DFT results

Within DFT-PBEsol, a (101̄0)-oriented film of Y₃RhGa₃Sn₂ (about 12 Å thick (on the ordered crystal's own axes)) is found to have a workfunction of 3.44 eV.
A (100)-oriented film of FePd₂Cu (about 8 Å thick ({110} on the underlying tetragonal axes), with Ag for the outermost Cu) was studied in HISS, where its workfunction equals 4.54 eV.
The (110) facet of Sc₆N₅ (C2/m) (4.5 Å film) was studied in DFT-HSE06, where its workfunction equals 3.07 eV.
The (001) facet of CoCu₃Sn₆ (P2₁/c) (13.7 Å film) was studied in DFT (LDA), where its workfunction equals 4.31 eV.